Crystal & Space group & Case & Functional & Result \\
\hline
triclinic BaRh$_2$SiS$_6$ & P-1 & - & r2SCAN meta-GGA & formation energy -1.1 eV per atom \\
rhombohedral Fe$_6$SeO$_{12}$ & R-3 & - & r2SCAN meta-GGA & density 5.35 g/cm³; energy above competing phases 83 meV/atom; cohesive energy 4.78 eV/atom \\
La2SnO4 & P21 & - & r2SCAN+rVV10 & formation energy -3.0 eV per atom \\
rhombohedral ScBe$_4$C$_2$N(10-14) surface & R3m & - & r2SCAN meta-GGA & surface energy 1.4 J/m² \\
rhombohedral NbCr$_2$C$_2$ & R-3m & - & r2SCAN meta-GGA & largest atomic moment 2.09 μB; magnetisation 0.00 T; size of the spin polarisation at Fermi level 0.00 %; lead of parallel spins over the best other order -188.9 meV per magnetic atom \\
monoclinic Y$_8$MnFe$_4$Sc$_2$GaO$_{24}$ & Cc & - & r2SCAN meta-GGA & net magnetic moment 0.0 μB per atom \\
trigonal Co$_3$H$_2$ & P-31c & - & r2SCAN meta-GGA & formation energy 0.1 eV per atom \\
BaLaCoGa6 & F-43m & - & r2SCAN meta-GGA & largest atomic moment 1.50 μB; magnetisation 0.08 T; size of the spin polarisation at Fermi level 32 %; lead of parallel spins over the best other order 15 meV per magnetic atom \\
cubic Mn$_2$MoSi & Fm-3m & - & GGA-PBEsol & density 8.30 g/cm³; energy above competing phases 29 meV/atom; states at Fermi level 0.53 per eV per atom \\
trigonal In$_2$MoO$_3$ & P3 & - & r2SCAN meta-GGA & formation energy -1.5 eV per atom \\
orthorhombic Cu$_2$GaGe & Pmmn & - & r2SCAN meta-GGA & density 7.42 g/cm³; energy above competing phases 132 meV/atom; cohesive energy 3.58 eV/atom; states at Fermi level 0.27 per eV per atom \\
tetragonal CsScO$_2$(101) surface & I-42d & - & r2SCAN+rVV10 & surface energy 0.9 J/m² \\
Sr3O2 & I4/mmm & - & r2SCAN meta-GGA & density 4.40 g/cm³; energy above competing phases 160 meV/atom; cohesive energy 4.43 eV/atom; states at Fermi level 0.06 per eV per atom \\
rock salt thorium(IV) carbide & - & - & r2SCAN meta-GGA & shear modulus 78 GPa; Young's modulus 196 GPa \\
monoclinic CaCSbF & Pm & - & r2SCAN meta-GGA & volume 19 Å³ per atom \\
LaTaON2 & Imma & (121) surface & r2SCAN+rVV10 & surface energy 1.6 J/m² \\